{"formula": "Ba₄FeZnN₂", "sg": "P4/mmm, #123", "xc": "DFT (r2SCAN)", "bulk elastic modulus [GPa]": 35}
{"formula": "K₂ZnGeS₄", "sg": "I4̄2m, #121", "xc": "hybrid DFT (HSE06)", "calculated min. direct gap [eV]": 4.03, "D_calc [g/cm³]": 3.00, "E_hull (compound itself excluded from the hull) [meV per atom]": 40}
{"formula": "AgCu₂Cd₂V₃O₁₂", "sg": "I4₁/a, #88", "case": "temperature: 300", "xc": "DFT (r2SCAN)", "proportion of heat-carrying phonon scattering due to four-phonon interactions in an r2SCAN BTE calculation at room temperature [%]": 13.7, "phonon mean free path at 50% cumulative lattice thermal conductivity at room temperature (BTE, r2SCAN) [nm]": 4.0}
{"formula": "Pb₅Bi₄Sn₂Te₁₁Se₂", "sg": "P1̄, #2", "xc": "DFT (r2SCAN)", "formation energy per atom [eV per atom]": -0.4}
{"formula": "ordered NaSn₀.₅Ge₀.₅I₁.₅Br₁.₅", "sg": "P2₁/m, #11", "xc": "r2SCAN+rVV10", "mean atomic volume [Å3/atom]": 33}
{"formula": "Ag₈SF₆", "sg": "R3̄, #148", "xc": "hybrid DFT (HSE06)", "Nv*K* (electrons, HSE06)": 1, "smallest principal electron effective mass (HSE06) [m0]": 0.39, "largest principal electron effective mass (HSE06) [m0]": 0.42, "minimum vertical separation between the two lowest conduction bands near the CBM (HSE06) [eV]": 2.71, "assured HSE06 conduction-band complexity factor": 1, "assured conduction-band density of states effective mass at the HSE06 level [m0]": 0.40}
{"formula": "V2Mo2O11", "sg": "P1", "xc": "DD-r2SCANH with spin-orbit coupling", "offset of the lowest direct gap above the band gap computed with DD-r²SCANH [eV]": 0.37}
{"formula": "AlSiSe", "sg": "R3̄m, #166", "xc": "r2SCAN+D4 with the gap of HSE06", "remark": "the shortest wavelength that was tried", "minimum wavelength for anomalous GVD in a waveguide [nm]": 741}
{"formula": "MgZr₂N₃", "sg": "I4/mmm, #139", "case": "spin-orbit: if heavy", "xc": "phonons alone in r2SCAN, at 300 K", "r2SCAN electron-phonon resistivity at room temperature, SOC-corrected where applicable [micro-ohm cm]": 19.65, "r2SCAN electron mean free path at room temperature, including any spin-orbit correction [nm]": 7.9}
{"formula": "Na4GaAlTa2O10", "sg": "Pmc21", "xc": "an optimally tuned hybrid with spin-orbit coupling", "calculated bandgap energy [eV]": 5.5}
{"formula": "Y₄Zr₃O₁₂", "sg": "P1̄, #2", "xc": "DFT (r2SCAN)", "highest zone-centre vibrational wavenumber excluding the longitudinal-optical (LO) shift [1/cm]": 718, "Raman efficiency of the most intense line between 120 and 400 cm⁻¹ [10⁻⁹ per cm and steradian]": 30.9, "area of the most intense Raman band in the 120–400 cm⁻¹ range as a percentage of the full-spectrum area [%]": 7, "total Raman dS/dΩ (non-LO modes, 120–400 cm⁻¹) [10⁻⁹ per cm and steradian]": 216.9}
{"formula": "LiIr₂Al₄", "sg": "R3̄m, #166", "xc": "DFT (r2SCAN)", "magnetic moment per atom [μB/atom]": 0.0}